## VFeIrNi (Pmmm), +1% biaxial strain in the (001) plane
DFT-r2SCAN results
remark: doubtful
density of states within about 0.2 eV of the Fermi level: 0.487 states/eV per atom
mean Fermi velocity: 3.635 10⁵ m/s
spin polarisation near the Fermi level: -68.23 %
largest spin moment on one atom: 2.844 μB
energy relative to the unstrained cell: 2.214 meV/atom
mean in-plane stress, positive in tension: 2.965 GPa

## triclinic C9H6FNO3S (No. 2)
PBEsol+D3 results
formation energy: -0.22 eV per atom